Calculated properties

[HISS] Pt₃Se₄Te₂, free-standing 2D crystal (remark: doubtful): electron affinity (EA) = 3.9 eV
[rVV10] InSbTe3 [Pnma], sheet, 2 layers: electron affinity (EA) = 4.7 eV
[LDA] zircon-type scandium orthoarsenate, (110) surface plane, 7.1 Å film: electron affinity (EA) = 4.7 eV
[PBEsol+D3(BJ)] ordered Cd₀.₅Zn₀.₅S₀.₅Se₀.₅ [Pmn2₁, orthorhombic], (100) surface plane, 8.1 Å film: electron affinity (EA) = 3.9 eV